{"compound": "Ru4MnTi3", "space_group": "P4/mmm", "method": "DFT-r2SCAN", "density of electronic states at ε_F [per eV per atom]": 0.45}
{"compound": "Ir3CoLa2Ge4", "space_group": "P-4m2", "method": "DFT-r2SCAN", "closest Co–Ge contact distance [Å]": 2.47, "closest Ir–Ge contact distance [Å]": 2.47, "closest La–Co contact distance [Å]": 3.28}
{"compound": "ZnCu3Zr2", "space_group": "P6_3/mmc", "method": "DFT-r2SCAN", "resistivity × MFP, worst axis [×10⁻¹⁶ Ω m²]": 13.3, "transport spin polarization [%]": -16}
{"compound": "AlPtSr2O6", "space_group": "P-1", "method": "DFT-r2SCAN", "resistivity × MFP, worst axis [×10⁻¹⁶ Ω m²]": 21.0}